Calculated properties

Calculations on an O atom (in C7H5CoO2; bonded to C, and to Hf of the surface) of reacted CoCp(CO)2 (turned into C7H7CoNO2 (with NH2 from the slab, on Hf)) on aminated monoclinic HfO2(001) slab with 3.8 NH2 and 3.8 OH per nm², both in bridge sites (adsorbed at an areal density of 0.95/nm²) with PBEsol ΔSCF on r2SCAN+rVV10 geometries (remark: not checked against measurements; the surface is metastable, as it has a lower form; other products may be lower) yield a core-level O 1s binding-energy shift (relative to O bonded to C in gaseous CoCp(CO)2) of -1.98 eV.
Calculations on the reaction O-Zr(NMe2)3* → O-ZrH(NMe2)2* + MeN=CH2 (β-hydride elimination; following O-H* + Zr(NMe2)4 → O-Zr(NMe2)3* + HNMe2; the grafted Zr is bonded to two O of the surface) on monoclinic ZrO2(-111) hydroxylated to 4.5 bridging OH/nm² (lateral cell size 1.33 nm²) with transition-state theory on rev-vdW-DF2//r2SCAN+rVV10 (remark: not checked against measurements; the products lie above the transition state) yield a decimal log of the per-second rate constant for surmounting the reaction barrier at 100 °C of -10.7, a decimal log of the per-second rate constant for surmounting the reaction barrier at 200 °C of -5.8, a decimal log of the per-second rate constant for surmounting the reaction barrier at 300 °C of -2.6 and a decimal log of the per-second rate constant for surmounting the reaction barrier at 400 °C of -0.3.
With r2SCAN+rVV10, we obtain for a short-circuited MoN(0001)/ZnO(0001)/MoN(0001) capacitor with a wurtzite film and Mo-terminated electrodes (8 cation planes thick, NiAs-type MoN strained to fit the film, single domain) (remark: not checked against measurements) a mean out-of-plane polar cation–anion displacement δz in the bulk crystal of 0.63 Å.
Calculations on the homogeneous gas reaction in which Ti(CH3)I3 and Al(CH3)3 swap ligands to yield Ti(CH3)2I2 and Al(CH3)2I with PBE0-D3(BJ)//ωB97X-D3(BJ) (remark: not checked against measurements) yield an enthalpy change from reactants to products at 298 K of 6.6 kJ mol⁻¹.